PBEsol run on tetragonal BaPbTi₂O₆ (I4mm), biaxial ε∥ = +1%, (110) plane finished: theoretical minimum vertical band gap = 2.129 eV
PET-MAD-S 1.6 (machine-learned potential) run on trigonal In₃Ga₂AlAs₆ (P3m1) (remark: without LO-TO splitting) finished: maximum zone-center phonon frequency (no LO-TO splitting) = 368 cm^-1
PET-MAD-S 1.6 (machine-learned potential) run on Ge3Sn (P-4m2) finished: G_VRH = 28.72 GPa, Young's modulus (Voigt–Reuss–Hill average) = 73.24 GPa, c11 = 96.56 GPa, c12 = 26.74 GPa, c13 = 39.47 GPa, c33 = 83.60 GPa
PBEsol run on hexagonal GaNbC₂ (P6₃mc), biaxial ε∥ = +3%, (112̄0) plane finished: a = 3.511 Å, length of lattice vector c = 10.59 Å, density ρ = 5.641 g/cm3, average nearest-neighbour interatomic distance = 2.032 Å, smallest first-neighbour distance of gallium = 2.075 Å, maximum distance from Ga to its first-shell neighbors = 2.160 Å
HSE06 run on zinc blende AlP (F4̄3m), biaxial ε∥ = +2.4%, (110) plane finished: theoretical band-gap energy = 2.2 eV [measured: unstrained AlP (cubic, F-43m): band gap 2.42 eV]
PBE run on monoclinic PbGe₅ (C2/m), -1.5% strain applied along the [100] axis finished: volume per atom = 27 Å³ per atom
RPBE run on tetragonal MnFePd₆ (P4/mmm) finished: volume per atom = 15 Å³ per atom
HSE06 run on Hf₂PtSnS₈, free-standing 2D crystal finished: ionisation energy = 6.8 eV
PBEsol run on orthorhombic In₄Ga₂As₃Sb₃ (Amm2), at 3 GPa finished: density of states within about 0.4 eV of the Fermi energy = 0.307 states/eV per atom
PBE run on orthorhombic Fe₃Ag₃Ga₂ (Pmmm), sheared by +1.12% between the [010] and [001] axes finished: net magnetic moment μ = 0.9 Bohr magnetons per atom
MACE-MPA-0 (machine-learned potential) run on trigonal ordered Mg₀.₃₇₅Zn₀.₆₂₅S₀.₈₇₅Se₀.₁₂₅ (P3m1) finished: volume per atom = 22 Å³ per atom
PBE run on ordered Hf₀.₅Zr₀.₅NI, free-standing 2D crystal (remark: doubtful) finished: ionisation energy = 4.8 eV
PBE+U run on monoclinic Li₂Mn₉O₁₉ (C2/m) finished: formation energy from the elements = -1.8 eV per atom
LDA run on trigonal ordered MoS₀.₂₅Se₁.₂₅Te₀.₅ (P3m1) finished: theoretical minimum vertical band gap = 1.076 eV
r2SCAN run on K2TaNbO6 (Pmm2) finished: formation energy from the elements = -2.9 eV per atom
r2SCAN run on Nb3HfO8 (Cmmm) finished: volume per atom = 12 Å³ per atom
PBEsol run on tetragonal ScTaO₄ (I4̄m2) (remark: doubtful) finished: conduction-band effective mass = 0.47 m0
GW (G₀W₀@PBE) run on SiC7 (P-43m), +2% biaxial strain in the (001) plane finished: theoretical minimum vertical band gap = 3.513 eV
r2SCAN run on tetragonal KLaZrTiO₆ (I4̄), +3% biaxial strain parallel to (001), zero out-of-plane strain finished: ΔE vs. the undeformed cell = 25.76 meV/atom, avg. in-plane stress (+ = tension) = 10.31 GPa
PBE run on MnBi2Se2Te2 (R3m), +2% biaxial strain in the (0001) plane finished: net magnetic moment μ = 0.7 Bohr magnetons per atom
SevenNet-0 (machine-learned potential) run on orthorhombic-I HfO₂, biaxial ε∥ = +0.8%, (100) plane finished: ΔE vs. the undeformed cell = 1.210 meV/atom, avg. in-plane stress (+ = tension) = 2.116 GPa
PBE run on cubic Cs₂AgAlF₆ (Fm3̄m) finished: conduction-band effective mass = 0.54 m0
LDA run on TiAl (P4/nmm), +1% uniaxial strain along [110] finished: density of states within about 0.2 eV of the Fermi energy = 0.948 states/eV per atom
LDA run on monoclinic Sc₂SeTe₂ (Cm) (remark: doubtful: it includes the strain energy of another functional's geometry) finished: formation energy from the elements = -1.3 eV per atom
PBE run on KNaNb2O6 (R3m) finished: volume per atom = 13 Å³ per atom
SevenNet-l3i5+D3(BJ) (machine-learned potential) run on HfTi3O8 (Cmmm), -1.5% biaxial strain in the (100) plane finished: volume per atom = 11 Å³ per atom
AM05 run on L10 FeNi (P4/mmm) finished: lowest optical-branch frequency at the BZ center (negative for an imaginary mode) = 227.9 cm^-1
LDA run on rock salt VN (Fm3̄m) finished: density of states within about 0.2 eV of the Fermi energy = 0.834 states/eV per atom, Fermi-surface average of vF = 4.379 10⁵ m/s
RPBE run on cubic KVH₃ (Pm3̄m) (remark: doubtful: it includes the strain energy of another functional's geometry) finished: formation energy from the elements = 0.0 eV per atom
PBEsol run on cubic K₂WCl₆ (Fm3̄m), at 1 GPa finished: volume per atom = 24 Å³ per atom
PBEsol run on cubic CoIrAl₂ (Fm3̄m), in the LiIrAl₂ lattice finished: net magnetic moment μ = 0.0 Bohr magnetons per atom
WC run on tetragonal ordered Sc₀.₅In₀.₅N (P4/mmm) finished: theoretical minimum vertical band gap = 0.748 eV